First-principles data

formula & case & functional & remark & result \\
\hline
bare GaN (10-10) substrate & Si atom (in C4H13N2Si; bonded to H and 2 N, and to N of the surface) of reacted SiH(NMe2)3 (split into C4H13N2Si (on Ga and N) and C2H6N (on Ga)), coverage 1.01 per nm² & r2SCAN ΔSCF on r2SCAN+rVV10 geometries & not checked against measurements; other products may be lower & Si 2p3/2 BE shift relative to Si bonded to H and 3 N in gaseous SiH(NMe2)3 0.34 eV; initial-state part of the Si 2p3/2 shift (relative to Si bonded to H and 3 N in gaseous SiH(NMe2)3) 1.78 eV; final-state (screening) part of the Si 2p3/2 shift (relative to Si bonded to H and 3 N in gaseous SiH(NMe2)3) -1.44 eV \\
hydroxylated wurtzite ZnO(0001), with 5.6 bridging OH per nm² & Si atom (in H8NSi3; bonded to 4 H and N) of reacted trisilylamine (split into H8NSi3 (on O and Zn) and H (on Zn)), coverage 0.92 per nm² & r2SCAN ΔSCF on r2SCAN+rVV10 geometries & not checked against measurements; the slab has an unscreened polarization field; other products may be lower & Si 2p3/2 XPS chemical shift vs. the Si atom bonded to 3 H and N in the free SiH3(NSi2H6) molecule -3.11 eV; initial-state contribution to the Si 2p3/2 core-level shift relative to Si bonded to 3 H and N in gaseous SiH3(NSi2H6) -1.27 eV; final-state part of the Si 2p3/2 binding-energy shift vs. Si bonded to 3 H and N in gas-phase SiH3(NSi2H6) -1.84 eV \\